Simulation summary

Calculations on CoSeI (#59) with r²SCAN+rVV10 yield an electron occupation of the 3d subshell per cobalt atom of 7.8, an occupied Co 3d band centre relative to E_F of -1.71 eV, an electron occupation of the 4p subshell per selenium atom of 4.3, an occupied Se 4p band centre relative to E_F of -3.92 eV, an electron occupation of the 5p subshell per iodine atom of 5.2 and an occupied I 5p band centre relative to E_F of -2.79 eV. Calculations on MgIn2Te4 (#121) with r²SCAN+rVV10 yield a hole effective mass in the ab plane of 0.51 m0 and a hole effective mass along c of 0.69 m0.